DFT results

Task: estimate the HSE06 result for Ta2Cd (I4/mmm).
Answer: calculated band gap E_g 0.00 eV